{"formula": "bixbyite yttrium(III) oxide", "case": "Hf–H defect pair (Hf_Y–H_i), charge +1, spin 1/2, on the Y site with 6 O at a mean 2.28 Å, about C1 symmetry, nucleus: O with 4 Y at 2.26 to 2.33 Å and 1 H at 2.42 Å, 2.42 Å from the atom with the most spin", "xc": "DFT-HSE06", "remark": "this charge is never the stable one", "spin-up minus spin-down p occupation in the atom's PAW sphere [electrons]": 0.072}
{"formula": "α-Al2O3", "sg": "R-3c", "case": "Co on Al's site, charge -1, spin 3/2, about C3 symmetry, nucleus: O with 3 Al at 1.81 to 1.93 Å and 1 Co at 2.14 Å, 2.14 Å from the atom with the most spin, mean of 3 alike", "xc": "DFT-HSE06", "spin-up minus spin-down p occupation in the atom's PAW sphere [electrons]": 0.032}
{"formula": "beta-Ga2O3", "sg": "C2/m", "case": "Li on Ga's site next to Zn on Ga's site, charge 0, spin 1/2, on the Ga site with 4 O at a mean 1.84 Å and the Ga site with 4 O at a mean 1.84 Å, about C1 symmetry, nucleus: O with 2 Ga at 1.85 to 1.96 Å and 1 Zn at 1.94 Å, 2.28 Å from the atom with the most spin", "xc": "DFT-HSE06", "spin-up minus spin-down p occupation in the atom's PAW sphere [electrons]": 0.276}
{"formula": "wurtzite gallium(III) nitride", "sg": "P6_3mc", "case": "Pt incorporated on the Ga sublattice, charge +2, spin 1/2, about Cs symmetry, nucleus: N with 4 Ga at 1.92 to 1.96 Å, 4.91 Å from the atom with the most spin, mean of 2 alike", "xc": "DFT-HSE06", "spin-up minus spin-down p occupation in the atom's PAW sphere [electrons]": 0.018}